Computed values

Task: estimate the harmonic transition-state theory on optB88-vdW//rev-vdW-DF2 result for the reaction (CH3)2NNH2* → CH3N(CH2)NH2* + H* on Rh(111) precovered with 2.5 Me-amd per nm² (1.57 nm² cell, Me-amd: N,N'-dimethylacetamidinate) (remark: the same calculation in rev-vdW-DF2 missed its lab check on clean surfaces' barriers; may be too fast, as any rise to the separated fragments isn't counted).
Answer: log10 of the forward rate constant in s⁻¹ (200 °C) 6.6, log10 of the forward rate constant in s⁻¹ (300 °C) 7.7 and log10 of the forward rate constant in s⁻¹ (400 °C) 8.5